DFT results

Calculations on Cᵢ in c-Si (charge -1, spin 1/2, about Cs symmetry, nucleus: Si with 4 Si at 2.37 to 2.44 Å, 3.36 Å from the atom with the most spin) with DD-PBE0 on HSE06 geometries yield a net spin on the atom (in its Voronoi cell) of 0.038 electrons. With r2SCAN+rVV10, we obtain for the band of the rock of CH3 bonded to Si (the 3rd highest in wavenumber of 4 such; one mode per cell) at the reacting site after the step O-H* + SiMe3Cl → O-SiMe2Cl* + CH4 on α-cristobalite SiO2(101) with 4.9 single silanols per nm² (1.6 nm² cell) (remark: not checked against measurements; the product may have lower forms) an infrared intensity (per cell, field normal to the surface) of 1.6 km/mol. With scalar-relativistic r2SCAN, we obtain for the Li + Cd system (two neutral atoms in free space) (lowest state found, V(r)/(Z_1Z_2e²/4πε_0r)) (remark: not checked against measurements) a screening function (0.1 Å apart) of 0.466, a screening function (0.125 Å apart) of 0.401, a screening function (0.15 Å apart) of 0.350, a screening function (0.2 Å apart) of 0.277, a screening function (0.25 Å apart) of 0.224 and a screening function (0.3 Å apart) of 0.179. Calculations on the surface reaction CH₃NCH₂_ads → CH₃NCH_ads + H_ads on CoSi(100), Co/Si termination with harmonic transition-state theory on RPBE//rev-vdW-DF2 yield a log10 of the forward rate constant in s⁻¹ (200 °C) of 9.1, a log10 of the forward rate constant in s⁻¹ (300 °C) of 9.9, a log10 of the forward rate constant in s⁻¹ (400 °C) of 10.5, a log10 of the backward rate constant in s⁻¹ (300 °C, per site at unit coverages) of 9.6 and a log10 of the reaction probability per collision from the gas (300 °C) of -1.0. Calculations on F on S's site next to N on S's site in 2H-MoS2 (P63/mmc) (2H polytype, at the measured lattice, charge 0) with r2SCAN yield a Bader charge of Mo (mean over 3 atoms 1.8 Å from the defect's centre) of 1.47 e, a Bader charge of S (mean over 6 atoms 3.4 Å from the defect's centre) of -0.64 e and a Bader charge of S (mean over 6 atoms 3.6 Å from the defect's centre) of -0.62 e. Calculations on Gaᵢ in ZnGaInO₄ (P2/m, #10) (Ga and Zn ordered in rows, charge +3, atom: O with 1 Zn at 1.91 Å, 1 Ga at 2.00 Å and 2 In at 2.20 to 2.26 Å, 1.9 Å from the defect) with HSE06 ΔSCF on r2SCAN geometries (remark: such values missed their lab check; metastable, as the same atoms form a lower defect) yield a core-level O 1s binding-energy shift (relative to the same site in the perfect crystal) of 1.26 eV and a core-level O 1s binding-energy shift (relative to the mean over O's sites in the perfect crystal) of 1.02 eV. With transition-state theory with Eckart tunneling on CCSD(T)//ωB97X-D3(BJ), we obtain for the gas-phase conversion of SiH(CH₃)₃ to CH₃Si(CH₃)₂SiH₃ via silylation by Si₂H₆ with release of SiH₄ (remark: not checked against measurements) a log10 of the rate constant in cm³ molecule⁻¹ s⁻¹ (100 °C, high-pressure limit) of -53.7, a log10 of the rate constant in cm³ molecule⁻¹ s⁻¹ (200 °C, high-pressure limit) of -45.4, a log10 of the rate constant in cm³ molecule⁻¹ s⁻¹ (300 °C, high-pressure limit) of -40.0 and a log10 of the rate constant in cm³ molecule⁻¹ s⁻¹ (400 °C, high-pressure limit) of -36.2. Calculations on Zn-substituted wurtzite AlN, 6.25% on cation sites, with 2.08% of N sites vacant to compensate (fully relaxed, single Al₄₅Zn₃N₄₇ SQS) with r2SCAN+rVV10 yield a longitudinal sound speed along c at open circuit of 10.58 km/s. Calculations on a Zn atom (neighbours O at 1.94, 1.96 and 2.10 Å; nearest metal In at 2.94 Å; 4.8 Å from the defect) with the most spin in its sphere at an O vacancy holding one H (charge 0; as H on metal; the missing O was bonded to 1 In and 2 Zn; nearest metals Zn at 1.8 Å, In at 2.2 Å, Zn at 2.5 Å, Zn at 2.8 Å and Zn at 3.0 Å) in amorphous In-Ga-Zn oxide (In:Ga:Zn = 1:3:6) with r2SCAN (remark: a learned potential made the glass; it may ionize in a larger cell; this form is never the stable one in HSE06) yield a net s spin on the atom (in its PAW sphere) of 0.070 electrons, a net p spin on the atom (in its PAW sphere) of 0.051 electrons and a net d spin on the atom (in its PAW sphere) of -0.002 electrons. Calculations on the reaction Ta(HN(CH3)2)(N(CH3)2)(NH2)* → Ta(N(CH3)2)(NH2)* + HN(CH3)2* on N-terminated ε-TaN(10-11) with optB88-vdW//rev-vdW-DF2 (remark: the same calculation in rev-vdW-DF2 missed its lab check) yield an activation barrier from the adsorbed reactant of 0.83 eV. Calculations on the reaction Mo(NMe2)4 → Mo(NMe2)3* + NMe2* (Mo(NMe2)4 = tetrakis(dimethylamido)molybdenum) at a full inhibitor layer of aniline (bound by aniline → C6H6N* + ½ H2; 2.6 per nm²) on bare Mo(110) (1.54 nm² cell, gas at 10 Pa) with transition-state theory on optB88-vdW//r2SCAN+rVV10 (remark: not checked against measurements; a structure isn't fully relaxed; from a constrained structure, not a true saddle; with estimated vibrations) yield a log10 of the rate constant of the reaction from the adsorbed state in s⁻¹ (250 °C) of -30.4. With r2SCAN+rVV10//rev-vdW-DF2, we obtain for the surface reaction CH₃N(C)CH₂CH₂NCH₃_ads → CH₃N(C)CH₂CH₂NCH₂_ads + H_ads on NiAl(110), Al/Ni termination (remark: not checked against measurements) a reaction energy (each species adsorbed separately) of -0.13 eV. Calculations on Si vacancy in IrSi (Pnma) with RPBE + defect scattering theory (remark: not checked against measurements; the crystal distorts easily, so it may depend on the cell; only the initial slope, as a whole at.% may add far less; may not be converged with the cell's size; may depend on the cell's size) yield a residual resistivity in the dilute limit (averaged over directions) of 225 μΩ cm per at.%. With HSE06 on r2SCAN geometries, we obtain for an O atom (neighbours Ga at 1.90 Å (which has 3 O), In at 2.19 Å (6 O), In at 2.20 Å (6 O), Zn at 2.42 Å (6 O); 3.03 Å from the defect) at an O vacancy (charge +1; the missing O was bonded to 3 In and 1 Ga; nearest metals Ga at 1.8 Å, In at 2.4 Å, In at 2.4 Å, In at 2.5 Å and Ga at 3.6 Å) in amorphous indium gallium zinc oxide with an atomic ratio of In:Ga:Zn = 2:1:2 (remark: not checked against measurements; a learned potential made the glass; this form is never the stable one in HSE06) an isotropic ¹⁷O hyperfine coupling of -34.5 MHz, a principal ¹⁷O hyperfine value (smallest in size) of -24.8 MHz, a principal ¹⁷O hyperfine value (middle in size) of -25.1 MHz and a principal ¹⁷O hyperfine value (largest in size) of -53.7 MHz. With r2SCAN + a Boltzmann size-effect model, we obtain for YNi4Si (Cmmm) ((011) top surface, current along [100], single crystal with fully diffuse surfaces, with the a axis shorter than b) (remark: not checked against measurements; its bulk resistivity comes from a calculation that missed its lab check) a thin-film resistivity at 295 K (5 nm thick) of 36.3 μΩ cm, a thin-film resistivity at 295 K (10 nm thick) of 27.7 μΩ cm and a thin-film resistivity at 295 K (20 nm thick) of 23.2 μΩ cm. Calculations on an ordered monolayer of the alcohol C12H26O (R-OH → RO* + H*, R = dodecyl, H* on a surface anion) on α-Al₂O₃ (surface orientation (0001), no adsorbates) (packing density 3.41 molecules/nm², 2 per supercell) with rev-vdW-DF2 (remark: this kind of calculation missed its lab check) yield a monolayer thickness (from the uncoated surface's top atom to the molecules', not counting H) of 10.9 Å. With HSE06 on r2SCAN geometries, we obtain for an O atom (bonded to 2 In and 2 Zn; 3.81 Å from the defect) at an O vacancy (charge 0; the missing O was bonded to 2 In and 2 Zn; nearest metals In at 1.5 Å, Zn at 1.9 Å, In at 2.6 Å, Zn at 3.0 Å and Zn at 3.0 Å) in amorphous In-Zn oxide (In:Zn = 1:2) (remark: such values missed their lab check; a learned potential made the glass; the sign means little, as η is near 1) a quadrupole coupling C_Q of ¹⁷O of 0.92 MHz. Calculations on the gas-phase dissociative ionization e⁻ + Al(EtCp) → Al⁺ + EtCp + 2 e⁻ with CCSD(T)//ωB97X-D3(BJ) (remark: not checked against measurements) yield a thermochemical threshold energy at 0 K of 9.92 eV. With r2SCAN, we obtain for an O atom (bonded to 1 In and 3 Zn; 2.84 Å from the defect) at interstitial H (charge +1; as a hydroxyl; nearest metals Zn at 2.4 Å, Zn at 2.4 Å, Zn at 2.4 Å, In at 2.5 Å and In at 2.7 Å) in amorphous In-Zn oxide (In:Zn = 1:3) (remark: not checked against measurements; a learned potential made the glass; without the cell's charged background, about 0.2 eV higher per unit of positive charge; with the core hole its sign may differ) an initial-state O 1s binding-energy shift (relative to its element's mean in the defect-free film) of 0.14 eV and an initial-state O 1s binding-energy shift (relative to the same atom without the defect) of 0.11 eV. Calculations on (O₂)_i in a-InGaO (In:Ga = 2:1) (next to a cavity, relaxed structure at charge 0: triplet-state O₂, first O not metal-bound, second O bound to In at 2.62 Å, E_F = E_C, O₂ gas reference) with HSE06 (remark: a learned potential made the glass; not checked against measurements, and a related check on crystals missed; without dispersion; one site in one model) yield a formation energy (charge 0) of 2.04 eV, a formation energy (charge -1) of 1.33 eV and a formation energy (charge -2) of 0.50 eV. With transition-state theory on ωB97M(2)//PBE0-D3(BJ), we obtain for the gas-phase reaction Ge(OtBu)4 → Ge(OH)(OtBu)3 + Me2C=CH2 (remark: not checked against measurements) a log10 of the high-pressure rate constant in s⁻¹ (200 °C) of -11.2, a log10 of the high-pressure rate constant in s⁻¹ (300 °C) of -6.7 and a log10 of the high-pressure rate constant in s⁻¹ (400 °C) of -3.6. Calculations on gaseous ZrCl3(OAc) (name: (acetato)trichlorozirconium) with B2GP-PLYP-D3(BJ)//ωB97X-D3(BJ) (remark: not checked against measurements) yield a vertical ionization energy of 11.31 eV, an adiabatic ionization energy of 10.32 eV, a vertical electron affinity of 0.70 eV, an adiabatic electron affinity of 1.20 eV and an anion vertical detachment energy of 1.73 eV. With PBE0-D3(BJ)//ωB97X-D3(BJ), we obtain for the formation of the SiH₂(NSi₂H₆)⁺/H⁻ ion pair in electron collisions with free SiH₃(NSi₂H₆) molecules (remark: not checked against measurements) a thermochemical threshold energy at 0 K of 9.79 eV. With r2SCAN + SOC + Boltzmann transport with a constant mean free path, we obtain for Pd4S (P-421c) (r2SCAN structure) (remark: the same calculation in r2SCAN missed its lab check; the mean Hall coefficient's sign depends on the scattering that is assumed) an ordinary weak-field Hall coefficient at 295 K (negative if electron-like) (field along a) of 3.42 ×10⁻¹⁰ m³/C, an ordinary weak-field Hall coefficient at 295 K (negative if electron-like) (field along c) of -0.628 ×10⁻¹⁰ m³/C and an ordinary weak-field Hall coefficient at 295 K (negative if electron-like) (averaged over directions) of 2.07 ×10⁻¹⁰ m³/C.